DFT results

| formula | space group | system | theory | remark | result |
|---|---|---|---|---|---|
| tungstenite (WS2) | P6_3/mmc, no. 194 | Bi_S defect | HSE06 | not checked against measurements | ZPL energy for electron capture by the 0 charge state 1.39 eV; lattice reorganization energy λ (e⁻ capture, initial q = 0) 0.09 eV; average phonon energy for electron capture in charge state 0 23 meV; Huang–Rhys factor (lower bound) for electron capture in the 0 charge state 3.8; classical barrier for nonradiative electron capture in the 0 charge state 5.00 eV; peak emission energy Eem for electron capture at charge 0 (if radiative) 1.30 eV |
| GeSi3 | P-4m2, no. 115 | As_i defect, ordered alloy | HSE06 | a lower state may be missing; a charge may not be stable; this method missed its lab check on levels | zero-phonon line energy E_ZPL for capture of a hole by the defect with charge 0 0.47 eV; relaxation energy E_rel (hole capture, initial charge 0) 0.33 eV |
| zinc-blende SiC | - | B_i defect | HSE06 | a lower state may be missing; a charge may not be stable; this method missed its lab check on levels | zero-phonon line energy E_ZPL for capture of a hole by the defect with charge +2 1.40 eV; relaxation energy E_rel (hole capture, initial charge +2) 0.78 eV; ⟨ħω⟩ (h⁺ capture, initial q = +2) 69 meV; lower bound on the HR factor for hole capture at charge +2 11.3; classical hole capture barrier (q = +2) 0.12 eV; photoluminescence peak energy for radiative recombination of a valence-band hole with the defect in charge state +2 0.62 eV |
| InP | - | Cr_In defect | DD-RSH-CAM | may be too deep; this method missed its lab check on levels | ZPL energy for electron capture by the 0 charge state 0.87 eV |
| ZnInGaO4 | R3m, no. 160 | vanadium-on-Ga substitution | HSE06 | this method missed its lab check on levels | ZPL energy for electron capture by the +2 charge state 1.83 eV; lattice reorganization energy λ (e⁻ capture, initial q = +2) 0.98 eV; average phonon energy for electron capture in charge state +2 89 meV; Huang–Rhys factor (lower bound) for electron capture in the +2 charge state 11.0; classical barrier for nonradiative electron capture in the +2 charge state 0.19 eV; peak emission energy Eem for electron capture at charge +2 (if radiative) 0.86 eV |
| α-Al2O3 | R-3c, no. 167 | B_O defect | HSE06 | - | zero-phonon line energy E_ZPL for capture of a hole by the defect with charge +1 4.27 eV; relaxation energy E_rel (hole capture, initial charge +1) 1.55 eV; ⟨ħω⟩ (h⁺ capture, initial q = +1) 92 meV; lower bound on the HR factor for hole capture at charge +1 16.9; classical hole capture barrier (q = +1) 1.19 eV; photoluminescence peak energy for radiative recombination of a valence-band hole with the defect in charge state +1 2.72 eV |
| MgAl2O4 spinel | - | Mo_Mg defect | HSE06 | - | zero-phonon line energy E_ZPL for capture of a hole by the defect with charge +1 3.98 eV; relaxation energy E_rel (hole capture, initial charge +1) 1.37 eV; ⟨ħω⟩ (h⁺ capture, initial q = +1) 86 meV; lower bound on the HR factor for hole capture at charge +1 15.8; classical hole capture barrier (q = +1) 1.25 eV; photoluminescence peak energy for radiative recombination of a valence-band hole with the defect in charge state +1 2.62 eV |
| zinc-blende BP | F-43m | interstitial C | r2SCAN with HSE06 band edges | a lower state may be missing | zero-phonon line energy E_ZPL for capture of a hole by the defect with charge 0 1.05 eV |
| sinoite (Si2ON2) | - | C_N defect | r2SCAN with HSE06 band edges | this method missed its lab check on levels | ZPL energy for electron capture by the 0 charge state 3.82 eV; lattice reorganization energy λ (e⁻ capture, initial q = 0) 0.96 eV; average phonon energy for electron capture in charge state 0 99 meV; Huang–Rhys factor (lower bound) for electron capture in the 0 charge state 9.7; classical barrier for nonradiative electron capture in the 0 charge state 2.14 eV; FWHM at room temperature of the luminescence from electron capture by a centre of charge 0 0.74 eV |
| beta-Ga2O3 | - | Cl_i defect | r2SCAN with HSE06 band edges | a lower state may be missing | zero-phonon line energy E_ZPL for capture of a hole by the defect with charge -1 2.47 eV; relaxation energy E_rel (hole capture, initial charge -1) 1.28 eV; ⟨ħω⟩ (h⁺ capture, initial q = -1) 40 meV; lower bound on the HR factor for hole capture at charge -1 32.1; classical hole capture barrier (q = -1) 0.27 eV; FWHM at room temperature of the luminescence from hole capture by a centre of charge -1 0.66 eV |
| anatase TiO2 | I4_1/amd, no. 141 | Au_i defect | r2SCAN with HSE06 band edges | a lower state may be missing | zero-phonon line energy E_ZPL for capture of a hole by the defect with charge +1 2.26 eV; relaxation energy E_rel (hole capture, initial charge +1) 1.07 eV; ⟨ħω⟩ (h⁺ capture, initial q = +1) 51 meV; lower bound on the HR factor for hole capture at charge +1 21.0; classical hole capture barrier (q = +1) 0.33 eV; FWHM at room temperature of the luminescence from hole capture by a centre of charge +1 0.63 eV |
| ZrO2 | P42/nmc | interstitial K | DD-RSH-CAM | a lower state may be missing; the carriers may be the host's own; this method missed its lab check on levels | zero-phonon line energy E_ZPL for capture of a hole by the defect with charge 0 5.72 eV; relaxation energy E_rel (hole capture, initial charge 0) 0.46 eV; ⟨ħω⟩ (h⁺ capture, initial q = 0) 78 meV; lower bound on the HR factor for hole capture at charge 0 5.9; classical hole capture barrier (q = 0) 15.06 eV; photoluminescence peak energy for radiative recombination of a valence-band hole with the defect in charge state 0 5.26 eV |